First-principles data

The initial uptake of tricarbonyl(trimethylenemethane)ruthenium after the inhibitor acetic acid (100 Pa; a full layer wherever it stays) on bare Ru(0001) versus amorphous HfO2 with 6.7 OH per nm² (precursor at 10 Pa) was studied in transition-state theory on r²SCAN+rVV10 (no better than guessing on published processes) (remark: this method missed its lab check on sticking probabilities; first steps on ideal surfaces, not a film's selectivity; one patch of a glass that a learned potential made; this approach missed its lab check on selectivity; uptake on HfO2 may be too high; uptake on Ru(0001) is rough), where its log10 of the uptake rate on Ru(0001) over that on HfO2 (150 °C) equals -8.3, its log10 of the uptake rate on Ru(0001) over that on HfO2 (250 °C) equals -6.9 and its log10 of the uptake rate on Ru(0001) over that on HfO2 (350 °C) equals -5.9.